Simulation summary

crystal	case	method	remark	result
In in place of Si at the interface of C54-TiSi2(111) on Si(001)	0.56×10¹⁴ per cm²	r2SCAN	a nearly equal site gives another shift; an idealized interface; this method failed its lab check	impurity energy at the interface relative to the Si interior -1.24 eV; dopant segregation energy, C54 TiSi2 bulk to interface -1.62 eV; dopant-induced shift of the electron Schottky barrier 0.06 eV
Fd-3m MgCu2(100) on Fm-3m LaBi(100)	-	r2SCAN+rVV10	-	work per unit area to separate the interface into two free surfaces 1.89 J/m^2; shortest distance across the interface 2.65 angstrom; work function difference (MgCu2 minus LaBi) 0.56 eV
InAs (110) [F-43m]/MgPSe3 (0001) [R-3] junction	-	r2SCAN+rVV10	-	work per unit area to separate the interface into two free surfaces 0.20 J/m^2; shortest distance across the interface 3.58 angstrom; interface dipole 0.15 eV
Cu3Au (100) [Pm-3m]/Ba2PdF6 (100) [Cmce] junction	-	r2SCAN+rVV10	-	shortest distance across the interface 1.97 angstrom
ScRh3 (100) [Pm-3m]/TiPtGe (100) [F-43m] junction	-	r2SCAN+rVV10	this method failed a lab check: work of separation	work per unit area to separate the interface into two free surfaces 4.02 J/m^2
Ge/AlP1−xSbx (x = 0.25) heterojunction, coherently strained to (110)-oriented Ge	-	HSE06 + SOC	this method failed a lab check: barrier for electrons	Ec(AlP0.75Sb0.25) - Ec(Ge) -0.221 eV
SrHg (111) [Pm-3m]/Ti2AlC (0001) [P63/mmc] junction	-	r2SCAN+rVV10	-	work per unit area to separate the interface into two free surfaces 2.32 J/m^2; shortest distance across the interface 2.74 angstrom; work function difference (SrHg minus Ti2AlC) -1.73 eV
ZrB2 on a Si (100) substrate	-	r2SCAN with HSE06 band edges	this method failed its lab check	n-type Schottky barrier 0.42 eV; p-type Schottky barrier 0.70 eV
TaGe2 (0001) [P6222]/InGaSb2 (100) [P-4m2] [zincblende (110)] junction	-	r2SCAN+rVV10	-	shortest distance across the interface 2.67 angstrom; interface dipole 0.11 eV
In0.6875Al0.3125P/In0.5625Al0.4375As on InP(001)	-	HSE06 + SOC	-	Ec(In0.5625Al0.4375As) - Ec(In0.6875Al0.3125P) -0.273 eV; Ev(In0.6875Al0.3125P) - Ev(In0.5625Al0.4375As) -0.269 eV; calculated Eg(In0.6875Al0.3125P) 1.835 eV; calculated Eg(In0.5625Al0.4375As) 1.293 eV
film of Ag3Zn on amorphous HfSiO4	-	r2SCAN with HSE06 band edges	a learned potential made the glass; doubtful	p-type Schottky barrier 4.685 eV
P4/mmm NbRu(110) on Cmcm InPO4(010)	-	r2SCAN+rVV10	-	shortest distance across the interface 2.06 angstrom; interface dipole -2.91 eV
SiC (110) [F-43m]/LaGaO3 (001) [Pnma] heterointerface	-	r2SCAN+rVV10 with HSE06 band edges	-	Ev(SiC) - Ev(LaGaO3) 2.19 eV; Ec(SiC) - Ec(LaGaO3) -1.09 eV
P4/nmm CaHBr(001) on Pnma GdGaO3(001)	-	r2SCAN+rVV10 with HSE06 band edges	4f levels left out	Ev(CaHBr) - Ev(GdGaO3) -0.40 eV; Ec(CaHBr) - Ec(GdGaO3) -1.07 eV
I-42d ZnSnAs2(110) on I-42d CdSnAs2(110)	-	r2SCAN+rVV10	-	reversible work per unit area to separate the interface into two free surfaces 1.47 J/m^2; minimum film–substrate interatomic distance 2.47 angstrom; interface dipole 0.08 eV
film of crystalline W3AlN4 on amorphous HfSiO4, with 4.5 O/nm² at the interface	-	r2SCAN with HSE06 band edges	a learned potential made the glass; doubtful	p-type Schottky barrier 4.239 eV
amorphous P0.9Hf0.1O2.45 on Ge	-	r2SCAN	a learned potential made the glass; this method failed its lab check	ρ (insulator) 2.386 g/cm3; high-frequency dielectric constant of the insulator 2.108
Tl substituting for Ge or Si at the interface of Ge grown on Si0.25Ge0.75(001)	impurity sheet density 1.59×10¹⁴ cm⁻²	HSE06	the alloy is an ordered stand-in	ΔE_seg (Si0.25Ge0.75 bulk → interface) -0.09 eV; impurity energy at the interface relative to the Ge interior 0.01 eV; dopant energy in bulk Ge relative to bulk Si0.25Ge0.75 -0.11 eV
monolayer MoSeTe stacked on monolayer HfS2	-	r2SCAN+rVV10	unreliable, as it has next to no gap	areal binding energy 15.88 meV Å⁻²; vertical distance between the layers 3.623 angstrom; interface dipole -0.194 eV
In (101) on polar orthorhombic hafnia-structured HfO2 (100)	-	r2SCAN+rVV10	-	interface distance d_int 2.29 angstrom
YMg (110) [Pm-3m]/LiNbO3 (11-20) [R3c] stack	-	r2SCAN+rVV10 with HSE06 band edges	this method failed a lab check: a barrier's change between two metals on one substrate	n-type Schottky barrier 0.44 eV; p-type Schottky barrier 4.60 eV
Zr2Ag on an InGaAs2 (001) substrate	-	r2SCAN	-	interface energy -0.82 J/m^2
Si covered by amorphous Mg0.9Er0.1O1.05	-	dielectric-dependent PBE0	a learned potential made the glass; this method failed its lab check; 4f levels left out	calculated dielectric film band gap (Eg) 5.728 eV
CuSe2 (101) [Pnnm]/CdZnTe2 (001) [P-4m2] [zincblende (100)] stack	-	r2SCAN+rVV10 with HSE06 band edges	this method failed a lab check: a barrier's change between two metals on one substrate	n-type Schottky barrier 1.47 eV; p-type Schottky barrier 0.06 eV
Pmn21 WTe2(001) on P63mc BeO(10-10)	-	r2SCAN+rVV10	this method failed a lab check: work of separation	work per unit area to separate the interface into two free surfaces 0.34 J/m^2
film of Ir3Zn on amorphous HfSiO4	-	r2SCAN with HSE06 band edges	a learned potential made the glass; doubtful	p-type Schottky barrier 4.063 eV
As in place of Si at the interface of TiN(111) on Si(111)	1.95×10¹⁴ per cm²	HSE06	the reference site may not be converged; a lone dopant may differ; an idealized interface; the same calculation in r2SCAN failed its lab check	impurity energy at the interface relative to the Si interior -1.10 eV
LaLuO3 (001) [Pnma]/Y3Al5O12 (110) [Ia-3d] junction	-	r2SCAN+rVV10	-	shortest distance across the interface 1.75 angstrom
Pd2Si (11-21) [P-62m]/AgGaTe2 (110) [I-42d] junction	-	r2SCAN+rVV10	this method failed a lab check: work of separation	work per unit area to separate the interface into two free surfaces 1.08 J/m^2
YB2 (10-11) [P6/mmm]/InTaO4 (010) [P2/c] junction	-	r2SCAN+rVV10	-	shortest distance across the interface 1.52 angstrom; interface dipole -0.33 eV
NiSb (10-10) [P63/mmc]/AlF3 (01-12) [R-3c] stack	-	r2SCAN+rVV10 with HSE06 band edges	this method failed a lab check: a barrier's change between two metals on one substrate	n-type Schottky barrier 3.21 eV; p-type Schottky barrier 7.54 eV
film of crystalline Nb on amorphous Al2O3, with 4.5 O/nm² at the interface	-	r2SCAN	a learned potential made the glass	metal work function after separation from the dielectric 4.659 eV; ideal work of separation with unrelaxed surfaces 2.255 J/m^2